LAK on r2SCAN geometries run on amorphous indium gallium zinc oxide with an atomic ratio of In:Ga:Zn = 3:1:1, In atom (bonded to 4 O; to 5 O without the defect; 2.49 Å from the defect) at interstitial H (charge +1; as a hydroxyl; nearest metals In at 2.5 Å, Ga at 2.6 Å, Zn at 2.6 Å, In at 2.6 Å and In at 2.7 Å) (remark: such values missed their lab check, which had only other elements; a learned potential made the glass) finished: quadrupole coupling C_Q of ¹¹⁵In = -328 MHz